Simulation summary

Within r2SCAN, VGaNaO4 [I-4] is found to have a formation energy of -2.22 eV atom⁻¹.

Co2RhNi3Zn6 [Immm] was studied in r2SCAN, where its formation energy equals -0.16 eV atom⁻¹.

Al4N2AsSb [Pmm2] was studied in r2SCAN, where its formation energy equals -0.54 eV atom⁻¹.

Ga3PtPd2Mg3 [P-62m] was studied in AM05 (remark: doubtful: it relaxed to a cell whose proportions differ from the given one's by over 8%), where its formation energy equals -0.60 eV atom⁻¹.

Pt4VMnMo2 [Cmmm] was studied in r2SCAN (remark: doubtful), where its formation energy equals -0.42 eV atom⁻¹.

Within PBEsol, ZnBa2O3 [Immm] is found to have a formation energy of -2.18 eV atom⁻¹.

Within PBEsol, PbGe4S2Se3 [R3m] is found to have a formation energy of -0.30 eV atom⁻¹.

Within RPA@r2SCAN, Sn2ScLiO6 [R3] is found to have a formation energy of -2.42 eV atom⁻¹.

NbTi2Si3 [P-6m2] was studied in r2SCAN, where its formation energy equals -0.41 eV atom⁻¹.

AuAg2Pd3O6 [P2/m] was studied in HSE06, where its formation energy equals -0.24 eV atom⁻¹.

AlTi2TaB8 [P6/mmm] was studied in AM05, where its formation energy equals -0.76 eV atom⁻¹.

NbTa2C2N [Cm] was studied in SevenNet-l3i5 (machine-learned potential), where its formation energy equals -0.51 eV atom⁻¹.

Ag2ScNaCl6 [R3] was studied in r2SCAN+D3(BJ)-ATM (remark: doubtful: it includes the strain energy of another functional's geometry), where its formation energy equals -1.69 eV atom⁻¹.

Within HSE06, GaCdAsSe [R3m] is found to have a formation energy of -0.57 eV atom⁻¹.

Within LDA, NiGeF6 [R-3] (remark: doubtful: it includes the strain energy of another functional's geometry) is found to have a formation energy of -2.27 eV atom⁻¹.

CuY2Lu [P4/mmm] was studied in vdW-DF2, where its formation energy equals -0.12 eV atom⁻¹.

Within r2SCAN, ordered Al0.5Ga1.5Te3 [P1] is found to have a formation energy of -0.43 eV atom⁻¹.

Within PET-OMat-S (machine-learned potential), AuCs4Br3 [Cmmm] is found to have a formation energy of -1.52 eV atom⁻¹.

Within r2SCAN, Zr2CO [P4mm] is found to have a formation energy of -1.89 eV atom⁻¹.

Within r2SCAN+D3(BJ), Ga2MgSiO6 [R3] is found to have a formation energy of -2.54 eV atom⁻¹.

Ga3PtBa [I4mm] was studied in SevenNet-l3i5 (machine-learned potential), where its formation energy equals -0.68 eV atom⁻¹.

Within r2SCAN, ordered In0.6Ga0.4As [R3m] is found to have a formation energy of -0.39 eV atom⁻¹.

AlAg2Zn2 [I4/mmm] was studied in PBEsol, where its formation energy equals -0.02 eV atom⁻¹.

Within PBEsol, lithium aluminum disulfide [I-42d] is found to have a formation energy of -1.29 eV atom⁻¹.